{"formula": "amorphous InGaZnO4 (cooled at 3 K/ps)", "case": "Ga atom (neighbours O at 1.79, 1.84, 1.87 and 1.89 Å; nearest metal Zn at 2.90 Å; 4.47 Å from the defect) at an O vacancy (charge +1; the missing O was bonded to 1 Ga and 2 Zn; nearest metals Ga at 1.8 Å, Zn at 2.1 Å, Zn at 2.1 Å, Zn at 3.2 Å and Zn at 3.5 Å)", "xc": "r2SCAN", "remark": "a learned potential made the glass; this form is never the stable one in HSE06", "local s spin magnetization inside the PAW sphere [electrons]": 0.004, "p-electron spin moment of the atom within its PAW sphere [electrons]": 0.004, "d-orbital spin population in the atom's PAW sphere [electrons]": 0.001}